Computed values

Crystal & Symmetry & Case & Functional & Result \\
\hline
ZrTe2 & P63mc & +1.2% uniaxial deformation along [11-20] & r2SCAN+rVV10 & density of states within about 0.2 eV of the Fermi level 0.245 states/eV per atom \\
Hf2Pt6B & Fm-3m & on the lattice of Ti2Pt6B & GAM & density of states within about 0.2 eV of the Fermi level 0.974 states/eV per atom \\
HgCu2Au & I-4m2 & - & LDA & density of states within about 0.2 eV of the Fermi level 0.291 states/eV per atom; mean Fermi velocity 11.87 10⁵ m/s \\
La3AuN3 & P4/mmm & +2.25% uniaxial strain along [100], other dimensions held & PBEsol & density of states within about 0.2 eV of the Fermi level 0.272 states/eV per atom; energy relative to the unstrained cell 5.520 meV/atom; uniaxial stress, positive in tension 4.303 GPa \\